| compound | symmetry | system | functional | result |
|---|---|---|---|---|
| ZrCuSiP | P4/nmm | neutral Zr vacancy, 32-atom cell | LDA | density of states within about 0.4 eV of the Fermi level 0.283 states/eV per atom |
| Cs3IrO4 | I4/mmm | Ru substituting for Ir, 1 in 4 | HSE06 | calculated gap between filled and empty levels 1.374 eV; net spin moment of the cell 7 μB; largest spin moment on one atom 0.975 μB |